| Compound | Case | Theory | Remark | Result |
|---|---|---|---|---|
| amorphous GaZnO_x (Ga/Zn = 1/2) | O atom (bonded to 3 Zn at 1.90 to 1.91 Å), defect-free quenched configuration #3 | r2SCAN with semicore states | such values missed their lab check; a learned potential made the glass | quadrupole coupling C_Q of ¹⁷O 4.12 MHz |
| amorphous phase of In-Ga-Zn-O with 1:3:6 cation stoichiometry | O atom (bonded to 1 In, 1 Ga and 2 Zn; 2.90 Å from the defect) at two interstitial H from a split H2 (charge 0; as one H on metal and a hydroxyl; the metals nearest to either H are Zn at 1.7 Å, Zn at 1.8 Å, Ga at 2.3 Å, Zn at 2.5 Å and In at 2.7 Å) | HSE06 on r2SCAN geometries | such values missed their lab check; a learned potential made the glass | quadrupole coupling C_Q of ¹⁷O -2.61 MHz |
| amorphous InGaO_x (In/Ga = 1/5) | O atom (bonded to 4 Ga at 1.93 to 2.17 Å), defect-free quenched configuration #8 | LAK on r2SCAN geometries | such values missed their lab check; a learned potential made the glass | quadrupole coupling C_Q of ¹⁷O -2.75 MHz |
| amorphous In$_{2}$O$_{3}$ | O atom (bonded to 3 In; 3.70 Å from the defect) at interstitial H (charge -1; as a hydroxyl; nearest metals In at 2.5 Å, In at 2.7 Å, In at 2.9 Å, In at 2.9 Å and In at 3.1 Å) | r2SCAN meta-GGA | such values missed their lab check; a learned potential made the glass; the structure isn't a minimum in HSE06; it may ionize in a larger cell; metals trap two of the electrons, and in HSE06 such forms are almost never as stable as charge +1 | quadrupole coupling C_Q of ¹⁷O 5.13 MHz; field-gradient asymmetry η 0.41 |
| amorphous Ga-Zn oxide (Ga:Zn = 5:1) | O atom (bonded to 3 Ga; 3.42 Å from the defect) at an O vacancy (charge +2; the missing O was bonded to 2 Ga and 1 Zn; nearest metals Ga at 2.0 Å, Ga at 2.1 Å, Zn at 2.5 Å, Ga at 3.6 Å and Zn at 3.7 Å) | r2SCAN meta-GGA | such values missed their lab check; a learned potential made the glass | quadrupole coupling C_Q of ¹⁷O 4.62 MHz; field-gradient asymmetry η 0.82 |
| amorphous In-Ga-Zn oxide (In:Ga:Zn = 2:1:3) | O atom (bonded to 1 In, 1 Ga and 1 Zn at 1.93 to 2.13 Å), defect-free, quenched sample 3 | LAK on r2SCAN geometries | such values missed their lab check; a learned potential made the glass | quadrupole coupling C_Q of ¹⁷O -2.72 MHz |
| amorphous InGaO_x (In/Ga = 2/1) | O atom (bonded to 1 In and 2 Ga; 2.58 Å from the defect) at an O vacancy holding one H (charge +1; as H on metal; the missing O was bonded to 2 In and 2 Ga; nearest metals In at 1.9 Å, Ga at 2.0 Å, In at 2.1 Å, Ga at 2.9 Å and Ga at 3.6 Å) | HSE06 on r2SCAN geometries | such values missed their lab check; a learned potential made the glass; includes a lasting rearrangement of the glass | quadrupole coupling C_Q of ¹⁷O 5.54 MHz |
| amorphous In-Ga-Zn oxide (In:Ga:Zn = 4:1:1) | O atom (neighbours Zn at 2.03 Å (which has 5 O), In at 2.05 Å (4 O), In at 2.11 Å (4 O); 2.75 Å from the defect) at an O vacancy holding two H (charge 0; as two H on metals; the missing O was bonded to 4 In; nearest metals In at 2.1 Å, In at 2.2 Å, In at 2.3 Å, In at 2.4 Å and Ga at 3.2 Å) | LAK on r2SCAN geometries | such values missed their lab check; a learned potential made the glass | quadrupole coupling C_Q of ¹⁷O 5.37 MHz; field-gradient asymmetry η 0.34 |
| amorphous In-Ga-Zn oxide (In:Ga:Zn = 2:3:1) | O atom (bonded to 2 Ga and 1 Zn; 3.14 Å from the defect) at an O vacancy (charge +2; the missing O was bonded to 2 In and 2 Ga; nearest metals Ga at 2.4 Å, In at 2.5 Å, Ga at 2.6 Å, In at 2.9 Å and In at 3.6 Å) | HSE06 on r2SCAN geometries | such values missed their lab check; a learned potential made the glass | quadrupole coupling C_Q of ¹⁷O 7.22 MHz |
| amorphous InGaO_x (In/Ga = 1/2) | O atom (bonded to 2 In and 2 Ga at 1.87 to 2.51 Å), defect-free quenched configuration #5 | r2SCAN with semicore states | such values missed their lab check; a learned potential made the glass | quadrupole coupling C_Q of ¹⁷O 4.55 MHz |
| amorphous InZnO_x (In/Zn = 5/1) | O atom (bonded to 4 In; 3.64 Å from the defect) at interstitial H (charge -1; as a hydroxyl; nearest metals In at 2.6 Å, In at 3.0 Å, In at 3.0 Å, In at 3.3 Å and In at 3.3 Å) | HSE06 on r2SCAN geometries | such values missed their lab check; a learned potential made the glass; the structure isn't a minimum in HSE06; it may ionize in a larger cell; metals trap two of the electrons, and in HSE06 such forms are almost never as stable as charge +1; includes a lasting rearrangement of the glass | quadrupole coupling C_Q of ¹⁷O 1.30 MHz |
| amorphous InGaZnO$_{4}$ | O atom (bonded to 3 In and 1 Zn; 2.33 Å from the defect) at an O vacancy holding one H (charge -1; as H on metal; the missing O was bonded to 3 In; nearest metals In at 1.7 Å, In at 1.8 Å, In at 2.2 Å, Zn at 3.1 Å and In at 3.2 Å) | HSE06 on r2SCAN geometries | such values missed their lab check; a learned potential made the glass; it may ionize in a larger cell; metals trap two of the electrons, and in HSE06 such forms are almost never as stable as charge +1 | quadrupole coupling C_Q of ¹⁷O -2.57 MHz |
| amorphous In-Zn oxide (In:Zn = 1:5) | O atom (bonded to 1 In and 3 Zn; 2.87 Å from the defect) at an O vacancy with one H 2.2 Å away (charge -1; as H on metal; the missing O was bonded to 4 Zn; the metals nearest to the vacant site are Zn at 1.6 Å, Zn at 1.6 Å, Zn at 1.9 Å, Zn at 2.3 Å and Zn at 3.4 Å) | LAK on r2SCAN geometries | such values missed their lab check; a learned potential made the glass; it may ionize in a larger cell; metals trap two of the electrons, and in HSE06 such forms are almost never as stable as charge +1 | quadrupole coupling C_Q of ¹⁷O 2.86 MHz |
| amorphous phase of In-Ga-Zn-O with 1:4:1 cation stoichiometry | O atom (bonded to 2 Ga and 2 Zn; to 3 Ga without the defect; 1.74 Å from the defect) at an O vacancy (charge +2; the missing O was bonded to 1 In, 1 Ga and 1 Zn; nearest metals Ga at 2.0 Å, Zn at 2.3 Å, In at 2.8 Å, Ga at 3.1 Å and Zn at 3.1 Å) | HSE06 on r2SCAN geometries | such values missed their lab check; a learned potential made the glass; includes a lasting rearrangement of the glass; the sign means little, as η is near 1 | quadrupole coupling C_Q of ¹⁷O 3.00 MHz |
| amorphous Ga-Zn oxide (Ga:Zn = 1:1) | O atom (bonded to 2 Ga and 1 Zn; 3.29 Å from the defect) at an O vacancy holding one H (charge +1; as H on metal; the missing O was bonded to 2 Ga and 1 Zn; nearest metals Ga at 1.8 Å, Zn at 2.1 Å, Ga at 2.8 Å, Zn at 2.9 Å and Ga at 3.2 Å) | r2SCAN meta-GGA | such values missed their lab check; a learned potential made the glass | quadrupole coupling C_Q of ¹⁷O 4.62 MHz; field-gradient asymmetry η 0.41 |
| amorphous Ga$_{2}$O$_{3}$ | O atom (bonded to 3 Ga; 2.86 Å from the defect) at interstitial H (charge -1; as H on metal; nearest metals Ga at 1.5 Å, Ga at 2.6 Å, Ga at 2.6 Å, Ga at 2.7 Å and Ga at 3.4 Å) | HSE06 on r2SCAN geometries | such values missed their lab check; a learned potential made the glass; usually not the lowest form at this charge | quadrupole coupling C_Q of ¹⁷O 6.23 MHz |
| amorphous InZnO_x (In/Zn = 2/1) | O atom (bonded to 2 In and 2 Zn; 2.93 Å from the defect) at interstitial H (charge +1; as a hydroxyl; nearest metals Zn at 2.4 Å, Zn at 2.5 Å, Zn at 2.5 Å, In at 2.8 Å and Zn at 2.9 Å) | HSE06 on r2SCAN geometries | such values missed their lab check; a learned potential made the glass; the sign means little, as η is near 1 | quadrupole coupling C_Q of ¹⁷O -2.40 MHz |
| amorphous In-Ga-Zn oxide (In:Ga:Zn = 1:3:2) | O atom (bonded to 1 In, 2 Ga and 1 Zn; to 2 Ga and 1 Zn without the defect; 2.68 Å from the defect) at an O vacancy holding two H (charge +2; as one H on metal and a hydroxyl; the missing O was bonded to 2 Ga and 2 Zn; nearest metals Zn at 1.5 Å, Ga at 1.9 Å, Zn at 2.2 Å, Ga at 2.3 Å and Ga at 3.3 Å) | HSE06 on r2SCAN geometries | such values missed their lab check; a learned potential made the glass; the sign means little, as η is near 1 | quadrupole coupling C_Q of ¹⁷O 3.42 MHz |
| amorphous phase of In-Ga-Zn-O with 1:1:2 cation stoichiometry | O atom (bonded to 1 In and 2 Ga; 2.34 Å from the defect) at interstitial H (charge -1; as H on metal; nearest metals Ga at 1.7 Å, In at 1.9 Å, Zn at 2.8 Å, Zn at 2.9 Å and Zn at 3.2 Å) | HSE06 on r2SCAN geometries | such values missed their lab check; a learned potential made the glass; usually not the lowest form at this charge | quadrupole coupling C_Q of ¹⁷O 6.05 MHz |
| amorphous GaZnO_x (Ga/Zn = 1/5) | O atom (bonded to 4 Zn; 3.28 Å from the defect) at an O vacancy holding one H (charge +1; as H on metal; the missing O was bonded to 1 Ga and 2 Zn; nearest metals Ga at 1.8 Å, Zn at 1.9 Å, Zn at 2.4 Å, Zn at 3.3 Å and Zn at 3.6 Å) | LAK on r2SCAN geometries | such values missed their lab check; a learned potential made the glass | quadrupole coupling C_Q of ¹⁷O 2.58 MHz |
| amorphous phase of In-Ga-Zn-O with 3:2:1 cation stoichiometry | O atom (bonded to 2 In, 1 Ga and 1 Zn at 1.88 to 2.65 Å), defect-free quenched configuration #6 | r2SCAN with semicore states | such values missed their lab check; a learned potential made the glass | quadrupole coupling C_Q of ¹⁷O 4.53 MHz |
| amorphous In-Ga-Zn oxide (In:Ga:Zn = 3:1:1) | O atom (bonded to 1 In and 2 Ga; 3.94 Å from the defect) at an O vacancy holding one H (charge +1; as H on metal; the missing O was bonded to 1 In and 2 Ga; nearest metals Ga at 1.9 Å, Ga at 2.2 Å, In at 2.8 Å, In at 3.4 Å and In at 3.5 Å) | r2SCAN meta-GGA | such values missed their lab check; a learned potential made the glass | quadrupole coupling C_Q of ¹⁷O 3.97 MHz; field-gradient asymmetry η 0.85 |
| amorphous GaZnO_x (Ga/Zn = 2/1) | O atom (bonded to 2 Ga and 1 Zn; 2.87 Å from the defect) at interstitial H (charge -1; as H on metal; nearest metals Zn at 1.7 Å, Zn at 1.7 Å, Ga at 2.5 Å, Ga at 3.1 Å and Ga at 3.3 Å) | r2SCAN meta-GGA | such values missed their lab check; a learned potential made the glass; usually not the lowest form at this charge; includes a lasting rearrangement of the glass | quadrupole coupling C_Q of ¹⁷O 6.12 MHz; field-gradient asymmetry η 0.41 |
| amorphous InZnO_x (In/Zn = 1/3) | O atom (bonded to 2 In and 2 Zn; 2.52 Å from the defect) at an O vacancy (charge +2; the missing O was bonded to 1 In and 4 Zn; nearest metals Zn at 2.0 Å, Zn at 2.1 Å, Zn at 2.3 Å, In at 2.4 Å and Zn at 3.0 Å) | r2SCAN meta-GGA | such values missed their lab check; a learned potential made the glass; includes a lasting rearrangement of the glass | quadrupole coupling C_Q of ¹⁷O 2.72 MHz; field-gradient asymmetry η 0.30 |